rhombohedral InGaMgO4 [#160] | DFT (PBEsol) (remark: doubtful) | hole eff. mass (directional harmonic avg.): 2.799 m0
orthorhombic Rb4F3Br [#47], cell parameters taken from Cs4F3Br | hybrid DFT (HSE06) (remark: doubtful) | hole eff. mass (directional harmonic avg.): 2.265 m0
monoclinic C8H6Te2 [#14], pressurized to 1.5 GPa | r2SCAN+D3(BJ) | hole eff. mass (directional harmonic avg.): 0.832 m0
orthorhombic CClN [#59] | DFT-LDA (remark: doubtful) | hole eff. mass (directional harmonic avg.): 2.833 m0
rhombohedral CoIn2TiO6 [#146] | DFT (r2SCAN) (remark: doubtful) | hole eff. mass (directional harmonic avg.): 4.398 m0
rhombohedral Mg2LuBiO6 [#146] | DFT (PBEsol) (remark: doubtful) | hole eff. mass (directional harmonic avg.): 2.964 m0
C6H4Br2O2Se [Pc] | rVV10 (remark: doubtful) | hole eff. mass (directional harmonic avg.): 4.398 m0
tetragonal MgB2S4 [#87] | DFT (r2SCAN) | hole eff. mass (directional harmonic avg.): 0.669 m0 | polycrystalline shear modulus in the Voigt-Reuss-Hill approximation: 30.32 GPa | VRH Young's modulus: 73.35 GPa | elastic constant C11: 69.34 GPa | elastic constant C12: 19.68 GPa
NiSiS [Pca21] | MS-B86bl | hole eff. mass (directional harmonic avg.): 0.389 m0
tetragonal Sc5InN6 [#123] | DFT (r2SCAN) | hole eff. mass (directional harmonic avg.): 0.385 m0
orthorhombic InAlBP3 [#44] | EV93 | hole eff. mass (directional harmonic avg.): 0.300 m0
monoclinic Rb2Se5 [#12], cell parameters taken from K2Se5 | WC (remark: doubtful: the gap is so narrow that the bands may be inverted) | hole eff. mass (directional harmonic avg.): 0.406 m0